r2SCAN run on Y2FeCo3 in P63/mmc, (10-10) facet, film 13.2 angstroms in thickness (remark: doubtful: it includes the strain energy of another functional's geometry) finished: surface energy = 1.27 J/m2
SevenNet-l3i5 (machine-learned potential) run on Ag2ClF2 in Fddd, (001) surface, 9.5 Å film finished: surface energy = 0.07 J/m2